Calculations on Ta at the Σ5 (310)[001] symmetric tilt grain boundary in bcc Mo (substituting for Mo 2.1 Å from the boundary plane, one solute atom per 0.78 nm²) with DFT (r2SCAN) (remark: this method missed its lab check) yield a segregation energy relative to a substitutional site in bulk Mo (negative = favorable segregation) of 0.17 eV.
With DFT (r2SCAN), we obtain for Re at the Mo(110)/TaN(0001) coincidence interface with N-terminated WC-type TaN (solute coverage 1 atom per 1.05 nm², 15:14 coincidence cell, 0.4° rotation, TaN strained 1.4% and -0.7%) (remark: not checked against measurements; an idealized interface, with no sites tried inside the TaN) an E_seg at the most favorable segregation site, relative to a substitutional site in bulk Mo (negative if bound) of -0.28 eV.
With DFT (r2SCAN), we obtain for Mn at the coincidence interface of Mo(001) with TiN(001) (substituting for Mo 1.8 Å from the interface plane, one solute atom per 0.79 nm², matched at 8:9 surface cells, rotated by 45°, TiN strained by -0.7% and -0.7%) (remark: not checked against measurements; an idealized interface, with no sites tried inside the TiN) a segregation energy relative to a substitutional site in bulk Mo (negative = favorable segregation) of -1.18 eV.
With RPBE, we obtain for F at the coincidence interface of Mo(110) with N-terminated wurtzite AlN(000-1) (one solute atom per 0.84 nm², matched at 6:5 surface cells, rotated by 19.5°, AlN strained by 1.4% and -0.6%) (remark: not checked against measurements; an idealized interface, with no sites tried inside the AlN) an E_seg at the most favorable segregation site, relative to a substitutional site in bulk Mo (negative if bound) of -3.13 eV.
With DFT (r2SCAN), we obtain for Ag at the coincidence interface of Mo(110) with Al-terminated α-Al2O3(0001) (substituting on the most open Mo site, one solute atom per 0.77 nm², matched at 11:4 surface cells, rotated by 7.1°, Al2O3 strained by 2.4% and -3.9%) (remark: not checked against measurements; an idealized interface, with no sites tried inside the Al2O3; the cell's two interfaces act on each other across the thin layer) a segregation energy relative to a substitutional site in bulk Mo (negative = favorable segregation) of -0.71 eV.
With DFT-PBEsol, we obtain for W segregated to the coincidence interface between Mo(110) and Si-terminated 3C-SiC(111) (solute coverage 1 atom per 0.84 nm², 6:5 coincidence cell, 19.5° rotation, SiC strained 2.3% and 0.2%) (remark: not checked against measurements; an idealized interface, with no sites tried inside the SiC) an E_seg at the most favorable segregation site, relative to a substitutional site in bulk Mo (negative if bound) of 0.00 eV.
Calculations on Ru segregant at the coincidence interface between Mo(110) and β-Si3N4(0001) (solute substitution for Mo at a distance of 1.0 Å from the interface plane, one solute per 1.05 nm², 15:2 surface-cell coincidence, 19.5° rotation, strain on Si3N4 3.6% and 1.5%) with DFT (r2SCAN) (remark: not checked against measurements; an idealized interface, with no sites tried inside the Si3N4) yield a segregation energy relative to a substitutional site in bulk Mo (negative = favorable segregation) of -0.77 eV.
Calculations on the W-decorated Mo(110)–bcc Ta(110) coincidence interface (substituting on the most open Mo site, one solute atom per 0.63 nm², matched at 9:8 surface cells, rotated by 19.5°, Ta strained by 1.1% and 1.1%) with DFT (r2SCAN) (remark: not checked against measurements; an idealized interface, with no sites tried inside the Ta; an atom of the conductor has entered the other material) yield a segregation energy relative to a substitutional site in bulk Mo (negative = favorable segregation) of 0.23 eV.
Calculations on P segregant at the O-terminated Mo(110)/SiO2(0001) coincidence interface (SiO2 as α-quartz) (on the most open Mo position, 1 solute per 1.19 nm², 17:6 surface-cell ratio, 4.7° in-plane rotation, SiO2 under -0.9% and -4.3% strain) with DFT (r2SCAN) (remark: not checked against measurements; an idealized interface, with no sites tried inside the SiO2; the partner has distorted) yield a segregation energy relative to a substitutional site in bulk Mo (negative = favorable segregation) of -0.07 eV.